Simulation summary

Calculations on the UCuO4 (010) surface [P21/c] (slab thickness = 9.9 Å) with r2SCAN yield a DOS within ~0.2 eV of EF of 0.615 states/eV per atom.
With vdW-DF-cx, we obtain for MgAu2Ga [P63/mmc] a DOS within ~0.2 eV of EF of 0.216 states/eV per atom.
Calculations on the MgTaIr2 (110) surface [P4/mmm] (slab thickness = 8.5 Å) with r²SCAN+rVV10 yield a DOS within ~0.2 eV of EF of 0.567 states/eV per atom.
Calculations on a thin (100)-oriented layer of La3Ir (ca. 11 Å thick, outermost lanthanum exchanged for yttrium) with r2SCAN yield a DOS within ~0.2 eV of EF of 1.230 states/eV per atom.
Calculations on the Cu3SbTe4 (100) surface [I-42m] (slab thickness = 9.0 Å) with HISS (remark: doubtful: the average over energy may be far from the value at the Fermi level itself, and can even change the other way) yield a DOS within ~0.2 eV of EF of 0.357 states/eV per atom.
Calculations on the NiAl6 (11-20) surface [R-3] (slab thickness = 11.0 Å) with r²SCAN+rVV10 yield a DOS within ~0.2 eV of EF of 0.363 states/eV per atom.
Calculations on the ScZrN2 (110) surface [P4/mmm] (slab thickness = 4.5 Å) with r2SCAN yield a DOS within ~0.2 eV of EF of 0.352 states/eV per atom.
With HISS, we obtain for a thin (0001)-oriented layer of MnPt2Ni9 (parent-cubic {111} orientation, with a thickness of about 12 Å) a DOS within ~0.2 eV of EF of 0.185 states/eV per atom, a spin polarisation in the vicinity of the Fermi level of -5.93 % and a highest spin moment of any atom of 4.075 Bohr magnetons.
Calculations on the YPt2Ge (001) surface [Pnma] (slab thickness = 8.3 Å) with HISS (remark: doubtful) yield a DOS within ~0.2 eV of EF of 0.308 states/eV per atom.
With rev-vdW-DF2, we obtain for a 2D sheet of NbMoS4 [Cm] (layer number N = 1) a DOS within ~0.2 eV of EF of 0.560 states/eV per atom.
Calculations on the La4InGa2 (10-11) surface [R-3m] (slab thickness = 8.9 Å) with r2SCAN yield a DOS within ~0.2 eV of EF of 0.716 states/eV per atom.
With MS1, we obtain for half-Heusler CePtBi a DOS within ~0.2 eV of EF of 0.323 states/eV per atom, an average vF of 0.974 10⁵ m/s, a spin polarisation in the vicinity of the Fermi level of 94.74 % and a highest spin moment of any atom of 0.856 Bohr magnetons.
With HSE06, we obtain for the Mg4Pt5Al (110) surface [P4/mmm] (slab thickness = 8.3 Å) a DOS within ~0.2 eV of EF of 0.284 states/eV per atom.
Calculations on a (110) film of VNi5 (about 9 Å thick ({311} on the underlying cubic axes)) with PBEsol yield a DOS within ~0.2 eV of EF of 1.078 states/eV per atom.
Calculations on the (110) surface of MgHfPtPd [F-43m] (4.6 Å film) with r2SCAN yield a DOS within ~0.2 eV of EF of 0.613 states/eV per atom.
With HSE06, we obtain for the (110) surface of MgRh2Al [P4/mmm] (4.2 Å film) a DOS within ~0.2 eV of EF of 0.376 states/eV per atom.
With HSE06, we obtain for the (010) surface of ScTi2N2 [Immm] (4.1 Å film) a DOS within ~0.2 eV of EF of 0.365 states/eV per atom.
Calculations on the (001) surface of Ta2NbMo8 [C2/m] (20.5 Å film) with HSE06 yield a DOS within ~0.2 eV of EF of 0.457 states/eV per atom.
Calculations on Zr2S3 [C2/m] with LDA yield a DOS within ~0.2 eV of EF of 0.480 states/eV per atom.
With r²SCAN+SOC, we obtain for americium trichloride (AmCl3) [P63/m] (remark: doubtful) a DOS within ~0.2 eV of EF of 0.923 states/eV per atom.
Calculations on manganese aluminum (MnAl) [P4/mmm] with r2SCAN yield a DOS within ~0.2 eV of EF of 0.477 states/eV per atom, an average vF of 5.040 10⁵ m/s, a spin polarisation in the vicinity of the Fermi level of -45.39 % and a highest spin moment of any atom of 2.633 Bohr magnetons. Experiment gives MnAl (τ, P4/mmm) an ordered moment of 1.94 μB (for Mn).
Calculations on a thin (001)-oriented layer of Co2Ni (parent-cubic {100} orientation, with a thickness of about 10 Å) with HSEsol yield a DOS within ~0.2 eV of EF of 0.350 states/eV per atom and a highest spin moment of any atom of 2.132 Bohr magnetons.
With r²SCAN+rVV10+SOC, we obtain for the (110) surface of HfZr3Au2 [P4mm] (9.2 Å film) a DOS within ~0.2 eV of EF of 1.288 states/eV per atom.
Calculations on the Sc4InBiN2 (11-20) surface [P-6m2] (slab thickness = 8.2 Å) with BEEF-vdW yield a DOS within ~0.2 eV of EF of 0.683 states/eV per atom.
Calculations on the Ir6Zn5Ge (010) surface [Cmmm] (slab thickness = 19.1 Å) with PBEsol yield a DOS within ~0.2 eV of EF of 0.534 states/eV per atom.
With r2SCAN, we obtain for a thin (110)-oriented layer of ThAu2In (ca. 12 Å thick, outermost gold exchanged for palladium) a DOS within ~0.2 eV of EF of 0.498 states/eV per atom.
With r2SCAN, we obtain for the (110) surface of Mg2ZrTi [P4mm] (6.3 Å film) a DOS within ~0.2 eV of EF of 1.281 states/eV per atom.
Calculations on the BaPt2Zn4 (100) surface [P42/mnm] (slab thickness = 7.9 Å) with LDA yield a DOS within ~0.2 eV of EF of 0.362 states/eV per atom.
With r2SCAN, we obtain for the (110) surface of FeNiZn2 [P4/mmm] (3.7 Å film) a DOS within ~0.2 eV of EF of 0.621 states/eV per atom and a highest spin moment of any atom of 2.858 Bohr magnetons.
With r2SCAN, we obtain for the Pd3Cu2In (010) surface [Cmmm] (slab thickness = 12.3 Å) a DOS within ~0.2 eV of EF of 0.272 states/eV per atom.
With PBEsol, we obtain for the (010) surface of CaAuInGa [Cmc21] (10.5 Å film) a DOS within ~0.2 eV of EF of 0.360 states/eV per atom.
Calculations on a sheet of BiTeSe4 [P2/m] (4 layers) with optB86b-vdW yield a DOS within ~0.2 eV of EF of 0.530 states/eV per atom.